First-principles data

PBEsol predicts that the (110) face of Zr<sub>2</sub>AuB<sub>2</sub> in Cmmm (12.2 Å film) has a γ<sub>surf</sub> of 2.73 J/m2. r2SCAN predicts that the (110) face of silicon in C2/m (10.8 Å film, hydrogen-capped) has an electron affinity χ of 3.36 eV. PBEsol+DMFT predicts that a Fe-on-Ag substitution (Fe<sub>Ag</sub>) in L1₂-ordered Pt<sub>3</sub>Ag (1 in 8) has a highest long-lived on-site d-electron moment in the paramagnetic (PM) phase of 2.918 Bohr magnetons and a largest instantaneous d-shell magnetic moment of 3.056 Bohr magnetons. HSE06 predicts that Ag<sub>2</sub>HgSiSe<sub>3</sub>Te in Cm has a calculated smallest direct gap of 0.872 eV. WC gives the (10-10) face of SrPt<sub>2</sub>Ge in P6<sub>3</sub>/mmc (11.3 Å film) a calculated energy gap of 0.00 eV. HSE06 gives Ni substituting for Co in Heusler NbCo2Al in Fm-3m (1 in 16) a near-Fermi-level density of states (DOS, window half-width ≈ 0.4 eV) of 0.150 states/eV per atom, a spin polarization near E<sub>F</sub> of 56.67 %, a total magnetization of the cell of 17 Bohr magnetons and a largest atomic spin magnetic moment of 1.509 Bohr magnetons. r2SCAN gives ordered HfTe<sub>0.25</sub>Se<sub>0.75</sub> in C2 a calculated energy gap of 0.00 eV. MACE-MPA-0 (machine-learned potential) predicts that a neutral Al interstitial in In5Al3Sb8 in Cm (48-atom cell, from the pure elements) has an E<sub>form</sub> of 1.49 eV. rMS-RPBEl gives the (010) face of TaWMo<sub>2</sub> in Immm (6.7 Å film) a near-Fermi-level density of states (DOS, window half-width ≈ 0.2 eV) of 1.020 states/eV per atom. HSE06 predicts that the (100) surface of Ru3Ga2Al in Cmmm (4.2 Å film) has a work function Φ of 4.67 eV. LDA predicts that YScAgCu in P4mm has a near-Fermi-level density of states (DOS, window half-width ≈ 0.4 eV) of 0.869 states/eV per atom. r2SCAN+rVV10 gives Ge substituting for Sn (site 1 of 2) in MgSnO2 in Pmm2 (1 in 6) an a-axis lattice constant of 3.621 Å, a b of 11.58 Å, a cell length c of 4.642 Å, a doped-site bond distance d<sub>avg</sub>, averaged over the 4 nearest neighbours of 2.139 Å and a relative change in volume per atom of -2.640 %. TASK predicts that a neutral In vacancy (V<sub>In</sub>) (site 4 of 4) in ordered In<sub>2</sub>S<sub>1.5</sub>Se<sub>1.5</sub> in Cm (30-atom cell) has a total magnetization of the cell of 1 Bohr magnetons and a largest atomic spin magnetic moment of 0.376 Bohr magnetons. PET-OMat-S (machine-learned potential) predicts that a neutral Al vacancy (V<sub>Al</sub>) in La<sub>3</sub>Ga<sub>3</sub>Al in P-1 (28-atom cell, from the pure elements) has an E<sub>form</sub> of 1.65 eV. r2SCAN predicts that Y3GaSi3 in Imm2 has an a-axis lattice constant of 3.888 Å, a b of 4.242 Å and a cell length c of 17.81 Å. r2SCAN gives CaAuCuGe<sub>2</sub> in I-4m2 an E<sub>f</sub> of -0.43 eV/atom.